First-principles data

| formula | space group | case | functional | remark | result |
|---|---|---|---|---|---|
| VSi2 | P6222 | free-standing 0.65 nm diameter [2-1-10] nanowire, 12 atoms per repeat, as V4Si8, 300 K, current along the wire | PBEsol on rescaled r²SCAN geometries | not checked against measurements; partly reconstructed from the ideal cut; functionals differ widely on its moments | ballistic conductance (Fermi level shifted by -0.2 eV) 2.09 G₀; ballistic conductance (Fermi level shifted by +0.1 eV) 2.37 G₀; ballistic conductance (Fermi level shifted by +0.2 eV) 2.04 G₀ |
| ScAl | Pm-3m | free-standing 1.32 nm diameter [100] nanowire, 24 atoms per repeat, as Al12Sc12, 300 K, current along the wire | PBEsol on rescaled r²SCAN geometries | not checked against measurements | ballistic conductance (Fermi level shifted by -0.2 eV) 8.41 G₀; ballistic conductance (Fermi level shifted by -0.1 eV) 8.75 G₀; ballistic conductance (Fermi level shifted by +0.1 eV) 8.31 G₀; ballistic conductance (Fermi level shifted by +0.2 eV) 6.86 G₀ |
| tetragonal NbAs | I4<sub>1</sub>md | freestanding nanowire (growth direction [100], diameter 1.65 nm), periodic Nb<sub>21</sub>As<sub>21</sub> cell of 42 atoms, current parallel to the wire, at 300 K | r2SCAN meta-GGA | not checked against measurements; partly reconstructed from the ideal cut; magnetic here, unlike the bulk, perhaps spuriously; its moments gain little, and may vanish with more k-points | ballistic conductance 6.37 G₀; ballistic conductance per cross-sectional area 0.230 ×10¹⁵ S/m²; ratio to the bulk's ballistic conductance per area 4.56; ratio to the bulk's conductivity (at the same constant relaxation time) 1.77; share of the ballistic conductance in the majority spin channel 53 % |
| cubic OsSi | Pm-3m | freestanding nanowire (growth direction [110], diameter 1.18 nm), periodic Os<sub>18</sub>Si<sub>18</sub> cell of 36 atoms, current parallel to the wire, at 300 K | PBEsol + non-self-consistent spin-orbit coupling on rescaled r²SCAN geometries | not checked against measurements; functionals differ widely on its moments; its moments gain little, and may vanish with more k-points | ballistic conductance (Fermi level shifted by -0.2 eV) 6.02 G₀; ballistic conductance (Fermi level shifted by -0.1 eV) 7.09 G₀; ballistic conductance (Fermi level shifted by +0.1 eV) 7.03 G₀; ballistic conductance (Fermi level shifted by +0.2 eV) 5.91 G₀ |
| cubic ZrN | Fm-3m | freestanding nanowire (growth direction [100], diameter 1.03 nm), periodic Zr<sub>16</sub>N<sub>16</sub> cell of 32 atoms, current parallel to the wire, at 300 K | RPBE on rescaled r²SCAN geometries | not checked against measurements | ballistic conductance (Fermi level shifted by -0.2 eV) 8.84 G₀; ballistic conductance (Fermi level shifted by -0.1 eV) 9.35 G₀; ballistic conductance (Fermi level shifted by +0.1 eV) 10.6 G₀; ballistic conductance (Fermi level shifted by +0.2 eV) 11.9 G₀ |
| W2N | I41/amd | free-standing 0.57 nm diameter [100] nanowire, 9 atoms per repeat, as W6N3, 300 K, current along the wire | r2SCAN meta-GGA | not checked against measurements; partly reconstructed from the ideal cut; magnetic here, unlike the bulk, perhaps spuriously; gapped, so only thermal carriers conduct and the value is very unsure | ballistic conductance 0.0993 G₀; ballistic conductance per cross-sectional area 0.0304 ×10¹⁵ S/m²; ratio to the bulk's ballistic conductance per area 0.0346; ratio to the bulk's conductivity (at the same constant relaxation time) 0.0158 |
| cubic Nb<sub>3</sub>Al | Pm-3n | freestanding nanowire (growth direction [110], diameter 0.92 nm), periodic Al<sub>7</sub>Nb<sub>21</sub> cell of 28 atoms, current parallel to the wire, at 300 K | PBEsol + non-self-consistent spin-orbit coupling on rescaled r²SCAN geometries | not checked against measurements; functionals differ widely on its moments; run without spin, though it may be magnetic | ballistic conductance 1.33 G₀; ballistic conductance per cross-sectional area 0.156 ×10¹⁵ S/m²; ratio to the bulk's ballistic conductance per area 0.167; ratio to the bulk's conductivity (at the same constant relaxation time) 0.0487 |
| orthorhombic ZrSi<sub>2</sub> | Cmcm | freestanding nanowire (growth direction [001], diameter 0.84 nm), periodic Zr<sub>4</sub>Si<sub>8</sub> cell of 12 atoms, current parallel to the wire, at 300 K | RPBE on rescaled r²SCAN geometries | not checked against measurements | ballistic conductance 2.83 G₀; ballistic conductance per cross-sectional area 0.395 ×10¹⁵ S/m²; ratio to the bulk's ballistic conductance per area 1.04; ratio to the bulk's conductivity (at the same constant relaxation time) 0.462; share of the ballistic conductance in the majority spin channel 52 % |
| orthorhombic HfSi<sub>2</sub> | Cmcm | freestanding nanowire (growth direction [001], diameter 1.3 nm), periodic Hf<sub>10</sub>Si<sub>20</sub> cell of 30 atoms, current parallel to the wire, at 300 K | RPBE on rescaled r²SCAN geometries | not checked against measurements | ballistic conductance 6.13 G₀; ballistic conductance per cross-sectional area 0.349 ×10¹⁵ S/m²; ratio to the bulk's ballistic conductance per area 0.814; ratio to the bulk's conductivity (at the same constant relaxation time) 0.441 |
| trigonal Pd<sub>2</sub>Al<sub>3</sub> | P-3m1 | freestanding nanowire (growth direction [10-10], diameter 1.03 nm), periodic Al<sub>22</sub>Pd<sub>16</sub> cell of 38 atoms, current parallel to the wire, at 300 K | r2SCAN meta-GGA | not checked against measurements | ballistic conductance (Fermi level shifted by -0.2 eV) 5.09 G₀; ballistic conductance (Fermi level shifted by -0.1 eV) 2.71 G₀; ballistic conductance (Fermi level shifted by +0.1 eV) 3.90 G₀; ballistic conductance (Fermi level shifted by +0.2 eV) 4.37 G₀ |
| hexagonal Re | P6<sub>3</sub>/mmc | freestanding nanowire (growth direction [0001], diameter 1.25 nm), 37 atoms per unit cell, T = 300 K, transport along the wire axis | RPBE on rescaled r²SCAN geometries | not checked against measurements | ballistic conductance (Fermi level shifted by -0.2 eV) 13.0 G₀; ballistic conductance (Fermi level shifted by -0.1 eV) 14.2 G₀; ballistic conductance (Fermi level shifted by +0.1 eV) 9.95 G₀; ballistic conductance (Fermi level shifted by +0.2 eV) 11.6 G₀ |
| hexagonal Al<sub>3</sub>Ir | P6<sub>3</sub>/mmc | freestanding nanowire (growth direction [10-10], diameter 0.46 nm), periodic Al<sub>6</sub>Ir<sub>2</sub> cell of 8 atoms, current parallel to the wire, at 300 K | PBEsol on rescaled r²SCAN geometries | not checked against measurements; partly reconstructed from the ideal cut | ballistic conductance (Fermi level shifted by -0.2 eV) 1.48 G₀; ballistic conductance (Fermi level shifted by -0.1 eV) 2.52 G₀; ballistic conductance (Fermi level shifted by +0.1 eV) 3.22 G₀; ballistic conductance (Fermi level shifted by +0.2 eV) 3.47 G₀ |